Zr<sub>3</sub>Pt<sub>2</sub>NiGe<sub>3</sub> in Imm2, No. 44; r2SCAN+rVV10; harmonic average of the effective mass of holes over crystal directions: 0.456 m0
TiSnS<sub>3</sub>Se in Pm, No. 6; GLLB-SC; electron band mass: 1.03 m0
Ge3Si7C2 in P3m1; GGA-PBEsol; density of states N(E) averaged over approximately E<sub>F</sub> ± 0.4 eV: 0.113 states/eV per atom
V<sub>2</sub>PtNi<sub>8</sub>(001) surface in C2/m, No. 12, t<sub>film</sub> = 10.8 Å; GGA-PBEsol; E<sub>surf</sub>: 2.85 J m⁻²